Simulation summary

1. Si–C bond cleavage by HF in the low-k organosilicate cluster model Si(OH)3-CH3 in aqueous solution, 4 further explicit waters, etchant at 1 mol/L, associative path: ωB97M-V/SMD//B3LYP-D4 (remark: this method missed its lab check) ΔG‡ at 25 °C (maximum rise in G from the reactants or any prior minimum) 167.6 kJ/mol, log10(k_Eyring/s⁻¹) per bond at 25 °C with 1 mol/L etchant -16.6, base-10 logarithm of the second-order rate constant per bond in L/(mol·s) from the Eyring equation at 25 °C and infinite dilution -16.6
2. OH⁻-induced Si-O bond cleavage of the Si(C6H5)(OH)2-OSiH3 cluster (low-k film or silane monolayer model) in aqueous solution, 3 further explicit waters, etchant at 1 mol/L, associative path: ωB97M-V/SMD//B3LYP-D4 (remark: this method missed its lab check) ΔG‡ at 25 °C (maximum rise in G from the reactants or any prior minimum) 43.1 kJ/mol, log10(k_Eyring/s⁻¹) per bond at 25 °C with 1 mol/L etchant 5.2, base-10 logarithm of the second-order rate constant per bond in L/(mol·s) from the Eyring equation at 25 °C and infinite dilution 7.4
3. the aqueous cleavage of the Hf-N bond of Hf(OH)3-NHHf(OH)3 (a cluster model of the oxidised surface of a nitride of Hf) by HF with H3O⁺, 3 further explicit waters, etchant at 1 mol/L, its parts already together, a path on which the metal first binds the new group: ωB97M-V/SMD//B3LYP-D4 (remark: this method missed its lab check; the metal has fewer neighbors than in many solids, so may react far more easily than its film; the metal may hold too few waters; ωB97M-V's barriers on metals are below measured ones; forms with a further bridge, which can be much lower, were left out) ΔG‡ at 25 °C (maximum rise in G from the reactants or any prior minimum) 57.4 kJ/mol, log10 of the Eyring rate constant per bond (s⁻¹) at 25 °C and 1 M preassociated etchant 2.7
4. the aqueous cleavage of the Si-N bond of Si(NH2)(OH)2-NH2 (a cluster model of silicon nitride) by HF with HCl, 3 further explicit waters, etchant at 1 mol/L, its parts already together, an alternative to the lowest path found, associative path: r2SCAN-D4/SMD//B3LYP-D4 (remark: this method missed its lab check; ωB97M-V's Si-N barriers are far below those from measured etch rates) ΔG‡ at 25 °C (maximum rise in G from the reactants or any prior minimum) 46.8 kJ/mol